compound; space group; functional; result
Co4BaRa3O12; P-6m2; r2SCAN+U; computed bandgap 1.34 eV
Nb2CsCl5; I4mm; r2SCAN+rVV10; "crystallographic density D_x 3.41 g cm⁻³; energy above the convex hull of competing phases 589 meV per atom; energy of cohesion 3.79 eV/atom; DOS(E_F) 0.33 per eV per atom"
InNaS2; R-3m; a fit to the RPA's screening (on r2SCAN's bands); inverse screening length 1.25 Å⁻¹
Os2WB; Pnma; PBE; volume 12.6 A^3/atom
ordered Rb0.5K0.5BeAs; P-3m1; r2SCAN+rVV10; volume 23.2 A^3/atom
Pt3Yb2; Cmce; r2SCAN; net magnetic moment μ 0.00 μ_B/atom
Cs2Al4O7; C2/m; r2SCAN; formation energy from the elements -2.96 eV/atom
CuBa2O2Br; R-3m; r2SCAN; formation energy from the elements -2.27 eV/atom